Calculated properties

monoclinic Ga3ZnHf3 in C2/m; DFT-r2SCAN; electrons per atom (filled shells, Ga 4p): 2.6; band centre from the Fermi level (filled shells, Ga 4p): -3.01 eV
orthorhombic AlRh3Sc2 in Cmmm; DFT-r2SCAN; absorption of a small sphere in water (400 to 700 nm): 19 μm²/μm³; absorption of a small sphere in water (700 to 1350 nm): 5.5 μm²/μm³
hexagonal TiZrAsP in P-6m2; DFT-r2SCAN; mean Bader basin volume (Zr): 13.8 Å³; mean Bader basin volume (Ti): 10.1 Å³; mean Bader basin volume (As): 25.0 Å³; mean Bader basin volume (P): 22.5 Å³
tetragonal Al2SrGe2 in I4/mmm; DFT-r2SCAN; electrons per atom (filled shells, Al 3p): 1.9; band centre from the Fermi level (filled shells, Al 3p): -5.18 eV; electrons per atom (filled shells, Ge 4s): 1.5; band centre from the Fermi level (filled shells, Ge 4s): -8.27 eV; electrons per atom (filled shells, Ge 4p): 3.4; band centre from the Fermi level (filled shells, Ge 4p): -2.91 eV
Ca8MgCu2 in C2/m; DFT-r2SCAN; states at the Fermi level per eV per atom of its element (Ca 3d): 0.61; states at the Fermi level per eV per atom of its element (Cu 3d): 0.042
tetragonal Al4GaZn3La2 in P-4m2; DFT-r2SCAN; mean interband ε2 from 800 to 2500 nm: 39
triclinic C3H7ClN8 in P-1; DFT-HSE06; theoretical band gap: 5.25 eV
monoclinic Ta2TiS4 in C2/m; DFT-r2SCAN; formation energy: -1.32 eV/atom
SrMg2Pd2 in I4/mmm; DFT-r2SCAN; field gradient Vzz (Sr): 4.25 ×10²¹ V/m²; field gradient's asymmetry (Sr): 0.00; quadrupole coupling size (Sr): 31.4 MHz; highest NQR line (Sr): 5.23 MHz; field gradient Vzz (Mg): 0.43 ×10²¹ V/m²; field gradient's asymmetry (Mg): 0.00
Ba2ZnSbTe5 in Cmc21; r2SCAN+rVV10; theoretical band gap: 0.00 eV
cubic AlAuTi in F-43m; DFT-HSE06; theoretical band gap: 1.06 eV
cubic AlFe3 in Fm-3m; DFT-r2SCAN; site moments (Al): -0.11 μB
monoclinic YNd2Tl3Te6 in C2/m; r2SCAN+rVV10; hole mass (normal to the ab plane): 0.18 m_e; hole mass (along b): 0.25 m_e; hole mass (along a): 0.25 m_e
monoclinic LaSeO3F in P21/m; DFT-r2SCAN (remark: elastically unstable); elastic constant (C11): 132 GPa; elastic constant (C12): 10.5 GPa; elastic constant (C13): 13.6 GPa; elastic constant (C22): 142 GPa; elastic constant (C23): 23.8 GPa; elastic constant (C33): 77.0 GPa
orthorhombic Cu5RhY6 in Cmmm; DFT-r2SCAN; resistivity times mean free path along worst axis: 14.6 ×10⁻¹⁶ Ω m²
rhombohedral InBiO2 in R-3m; DFT-r2SCAN; states at Fermi level with spin-orbit coupling: 0.17 per eV per atom